Simulation summary

Compound  Space group  System  Method  Remark  Energy relative to the wurtzite structure [meV/atom]
NaCl-type cadmium sulphide  -  -  DFT (PBE)  -  135.8
zinc oxide (ZnO)  P6_3/mmc, no. 194  -  SCAN  doubtful: it includes the strain energy of another functional's geometry  292.0
WC-type NbN  P-6m2  -  SevenNet-0 (machine-learned potential)  -  -244.3
aluminum nitride (AlN)  P-6m2, no. 187  -  PET-OMat-S (machine-learned potential)  -  781.4
rocksalt gallium nitride  Fm-3m, no. 225  -  DFT (PBE)  doubtful: it includes the strain energy of another functional's geometry  478.7
boron phosphide (BP)  Fm-3m, no. 225  -  DFT (PBE)  doubtful: it includes the strain energy of another functional's geometry  1054
wurtzite cadmium selenide  -  optimized starting from the Cmc2_1 phase  DFT-LDA  -  0.00